AM05 gives the point defect Cd_Cr in cubic TaCr2 (Fd-3m, #227) (substitution level 1/16) a mean density of states in a window of roughly ±0.4 eV centred on E_F of 0.919 states/eV per atom.
HSE12s predicts that L12 Fe3Ga (remark: doubtful: the run may have ended in a false, metastable or unconverged electronic or spin state) has a mean density of states in a window of roughly ±0.4 eV centred on E_F of 0.520 states/eV per atom, a near-E_F spin polarization of -57.68 % and a max. atomic spin moment m_s of 3.103 μB. Measurements on Fe3Ga (Fm-3m) find an ordered moment of 2.18 μB (for Fe, 298 K, site D).
r2SCAN+D3(BJ)-ATM+SOC gives Sb substituting for Si (site 3 of 3) in Nb2Si3C5 (P3m1) (16.7% Sb) a mean density of states in a window of roughly ±0.4 eV centred on E_F of 0.267 states/eV per atom.
HSE06 predicts that La2CoRh3Pt6 (C2/m) (remark: not the ground state) has a mean density of states in a window of roughly ±0.4 eV centred on E_F of 0.435 states/eV per atom, a near-E_F spin polarization of 6.00 % and a max. atomic spin moment m_s of 2.489 μB.
OFR2 gives Sr substituting for Ba in Ba2ScPd4Sb3 (C222) (1 in 6) a mean density of states in a window of roughly ±0.4 eV centred on E_F of 0.560 states/eV per atom.
optB88-vdW gives the point defect V_Au⁰ (next to 3 In and 6 Mg) in hexagonal MgAuIn (P-62m, #189) (27-atom supercell) a mean density of states in a window of roughly ±0.4 eV centred on E_F of 0.322 states/eV per atom.
LDA predicts that triclinic SnSi5C2Ge4 (P1, #1) has a mean density of states in a window of roughly ±0.4 eV centred on E_F of 0.175 states/eV per atom.
PBEsol gives the point defect Si_i⁰ in orthorhombic RhSi2 (Cmce, #64) (48-atom supercell) a mean density of states in a window of roughly ±0.4 eV centred on E_F of 0.274 states/eV per atom.
vdW-DF2 predicts that the point defect Ti_V in orthorhombic VRuPtNi (Pmmm, #47) (substitution level 1/8) has a mean density of states in a window of roughly ±0.4 eV centred on E_F of 0.955 states/eV per atom.
TM gives the point defect Mn_V in B2 VRu (Pm-3m, #221) (doped with 12.5% manganese) (remark: doubtful: the cells may be in different spin or electronic states, so their differences needn't come from the stated change) a mean density of states in a window of roughly ±0.4 eV centred on E_F of 1.153 states/eV per atom.
r²SCAN predicts that the point defect V_C⁰ (next to 6 Ti) in rhombohedral Ta2Ti3C5 (R-3m, #166) (40-atom supercell) has a mean density of states in a window of roughly ±0.4 eV centred on E_F of 0.267 states/eV per atom.
r²SCAN gives W substituting for Ta (site 1 of 2) in Ta2MoAlN2 (P21/m) (1 in 8) a mean density of states in a window of roughly ±0.4 eV centred on E_F of 0.379 states/eV per atom.
r2SCAN+rVV10 gives hexagonal Ti2Ge (P-62m, #189) a mean density of states in a window of roughly ±0.4 eV centred on E_F of 0.628 states/eV per atom.
r2SCAN+SOC predicts that the point defect V_Zn⁰ (next to 3 Si) in hexagonal Ca2Zn2SiGe (P-6m2, #187) (24-atom supercell) has a mean density of states in a window of roughly ±0.4 eV centred on E_F of 0.234 states/eV per atom.
TASK gives tetragonal CaFeSn3 (I4mm, #107) a mean density of states in a window of roughly ±0.4 eV centred on E_F of 0.539 states/eV per atom, a near-E_F spin polarization of -46.10 % and a max. atomic spin moment m_s of 2.534 μB.
optPBE-vdW predicts that La substituting for Sc (8-fold site) in Sc4IrPt2Zn (R-3m) (1 in 16) has a mean density of states in a window of roughly ±0.4 eV centred on E_F of 0.656 states/eV per atom.